crystal, space group, functional, result
hexagonal CeIrSn, "P-62m, No. 189", DFT-r2SCAN, electric field gradient Vzz at Sn -6.87 ×10²¹ V/m²; tin electric field gradient (EFG) asymmetry parameter 0.82
ScRhZn4, F-43m, r2SCAN shifted to the HSE06 gap, direct absorption coefficient at 589 nm 83 per μm; ideal solar cell efficiency for a 0.5 μm thick absorber with direct absorption only 13.2 %
orthorhombic NbVCoPt, "Pmmm, No. 47", DFT-r2SCAN, CIELAB lightness 81; redness (a*) 1; b* (CIELAB color) 1; CIELAB chroma 2
LiGeTaO5, P21/c, DFT-r2SCAN, hull distance 5 meV atom⁻¹; atomisation energy per atom 5.97 eV atom⁻¹; density ρ 5.63 g/cm^3; formation energy with SOC -2.516 eV atom⁻¹